Simulation summary

GeSi$_{6}$C$_{6}$Sn in #160, uniaxial strain ε = -1% along [11-20] by PBE -> average transverse strain 0.180 %
HgTi$_{2}$C$_{2}$ in #99, uniaxial strain ε = +1.5% along [110] by PBE -> average transverse strain -0.319 %
In$_{2}$PAs in #156, uniaxial strain ε = -1% along [0001] by PBEsol -> average transverse strain 0.230 %
HfSeTe in #156, uniaxial strain ε = +1% along [11-20] by PBE+D3(BJ) -> average transverse strain -0.176 %